Task: estimate the DD-RSH-CAM result for interstitial hydrogen (Hᵢ) in ordered Mg₀.₁₂₅Zn₀.₈₇₅Se (F4̄3m) (ordered phase of the alloy).
Answer: d_min(H–Se), q = +1 1.47 Å and d_min(H–Zn), q = -1 1.73 Å